First-principles data

InGa2Al2P5 [I-4m2] by DFT (r2SCAN) → lattice constant a 3.921 Å, lattice constant c 27.85 Å
(110) Y5PtZn4 surface [P4/mmm, #123], slab thickness = 5.0 Å by hybrid DFT (HSE06) → work function 3.32 eV